Calculated properties

According to r²SCAN, orthorhombic In2YN3 (Pnnm, No. 58) has a calculated E_gap of 0.1 eV.
According to r2SCAN+rVV10, orthorhombic In2Ge3Sb2 (Imm2, No. 44) has a ρ of 5.59 g/cm3, a decomposition energy (negative if stable) of 124 meV atom⁻¹, a cohesive energy (E_coh) of 3.29 eV per atom and a density of states at the Fermi energy of 0.03 per eV per atom.
According to r²SCAN, Mn6MoReN8 (F-43m) has a formation energy per atom of -0.5 eV per atom.
At the r2SCAN+U level, monoclinic Co3CuO4 (C2/m, No. 12) shows a volume of 12 Å3/atom.
At the r²SCAN level, hexagonal FeMn2B6 (P63/mmc, No. 194) shows a ρ of 5.60 g/cm3, a decomposition energy (negative if stable) of 107 meV atom⁻¹, a cohesive energy (E_coh) of 5.56 eV per atom and a density of states at the Fermi energy of 0.25 per eV per atom.
According to r2SCAN+rVV10, monoclinic CaSnC2O6 (P21, No. 4) has a volume of 13 Å3/atom.
According to r2SCAN+rVV10, orthorhombic YAlB2O6 (Ibam, No. 72) has a bulk modulus K of 134 GPa.
According to r²SCAN, orthorhombic MgYLaO4 (Pbcm, No. 57) has a ρ of 5.63 g/cm3, a decomposition energy (negative if stable) of 96 meV atom⁻¹ and a cohesive energy (E_coh) of 6.47 eV per atom.
According to r2SCAN+rVV10, monoclinic VRuYO6 (Pc, No. 7) has a calculated E_gap of 0.0 eV.
According to r²SCAN, triclinic AlGaPtO5 (P-1, No. 2) has a formation energy per atom of -1.9 eV per atom.
According to r²SCAN, tetragonal ZrInN (P4/nmm, No. 129) has a formation energy per atom of -1.1 eV per atom.
At the GGA-PBEsol level, rhombohedral Mo2Nb2Ba3O12 (R-3m, No. 166) shows a formation energy per atom of -2.7 eV per atom.
At the r²SCAN level, orthorhombic Nb3N2 (Immm, No. 71) shows a volume of 12 Å3/atom.
According to r²SCAN, the (010) facet of monoclinic LiBC2O6 (C2, No. 5) has a specific surface energy of 0.7 J m-2.
At the r2SCAN+rVV10 level, Ti2VSiP5 (P21/c) shows a volume of 14 Å3/atom.
At the r2SCAN+rVV10 level, trigonal Bi4Zn3NiSc (P3, No. 143) shows a ρ of 9.03 g/cm3, a decomposition energy (negative if stable) of 82 meV atom⁻¹, a cohesive energy (E_coh) of 2.91 eV per atom and a density of states at the Fermi energy of 0.21 per eV per atom.
At the r²SCAN level, rhombohedral Ag2SeO2 (R-3m, No. 166) shows an elastic shear modulus of 8 GPa and a tensile modulus of 21 GPa.
According to r2SCAN+U, rhombohedral MoAlFe2O6 (R3, No. 146) has an elastic shear modulus of 89 GPa and a tensile modulus of 236 GPa.
According to r²SCAN, rhombohedral NbAg2SbO6 (R3, No. 146) has a volume of 14 Å3/atom.
At the r²SCAN level, monoclinic SrTeF6 (P21/c, No. 14) shows a formation energy per atom of -3.0 eV per atom.
According to r2SCAN+U, orthorhombic In5Fe4MnO15 (Cmcm, No. 63) has a formation energy per atom of -1.8 eV per atom.
According to r²SCAN, cubic CuTlF6 (Fm-3m, No. 225) has a ρ of 4.88 g/cm3, a decomposition energy (negative if stable) of 74 meV atom⁻¹ and a cohesive energy (E_coh) of 3.17 eV per atom.
According to r2SCAN+rVV10, Si2O3NH (P31) has an elastic shear modulus of 45 GPa and a tensile modulus of 103 GPa.
According to r2SCAN+rVV10, monoclinic Cu2PdSb2 (P21/c, No. 14) has a magnetic moment per atom of 0.0 μB per atom.